DFT results

At the MACE-MPA-0 (machine-learned potential) level, PbZn3O4 (P-4m2) (remark: doubtful: the cell is unstable against strain in DFT) shows a stiffness matrix element C11 of 156.5 GPa, a stiffness matrix element C12 of 51.20 GPa, a stiffness matrix element C13 of 89.42 GPa, a stiffness matrix element C33 of 125.5 GPa and a stiffness matrix element C44 of -65.44 GPa.

At the PBEsol level, Ti3Bi2 (R-3m) shows a lowest q = 0 optical phonon frequency ν_opt (minus sign if imaginary) of 75.26 1/cm.

According to PBEsol, wurtzite-derived Mg2PN3 (-1% uniaxial strain along [001]) has an E_strain of 0.484 meV/atom and a uniaxial stress (+ tensile, − compressive) of -1.443 GPa.

According to HSE06+D3(BJ), Sn3S4Se2 (C2/m) (remark: doubtful) has a hole eff. mass (directional harmonic avg.) of 0.447 m0.

At the HSE12s level, BaSrMnWO6 (F-43m) (remark: doubtful: the cell and its end members may not have kept one structure) shows a ΔE_mix vs. Fm-3m Ba2MnWO6 and Fm-3m Sr2MnWO6 of 5.294 meV/atom.

According to r2SCAN, Al2STe2 (Imm2) has a maximum phonon frequency at Γ (simulation cell) of 472.8 1/cm.

At the PBEsol level, B6Sb5P (P31m) (+1.5% shear strain between [11-20] and [0001]) shows an E_strain of 0.921 meV/atom and a τ_shear of 1.189 GPa.

At the PBEsol level, Mg2Se3O (P21) (on the lattice of Mg2S3O) (remark: without LO-TO splitting) shows an ω_max(Γ) of 523 1/cm.

At the PBEsol level, ordered Mg0.5Zn0.5Te (Pmc21) (+2.4% biaxial strain in the (100) plane) (remark: without LO-TO splitting) shows an ω_max(Γ) of 249 1/cm.

At the PET-OMat-S (machine-learned potential) level, Ti2Sn (P-62m) shows a heat of formation of -0.21 eV atom⁻¹.

According to MACE-MPA-0 (machine-learned potential), NiGaGe (P4/nmm) (remark: without LO-TO splitting) has an ω_max(Γ) of 223 1/cm.

According to PBEsol+DMFT, RhZnSn (F-43m) has a maximum dynamically screened moment of a d shell in the paramagnetic state of 0.035 Bohr magnetons, a largest instantaneous d-electron local moment of 1.069 Bohr magnetons and a mass enhancement factor of 1.050.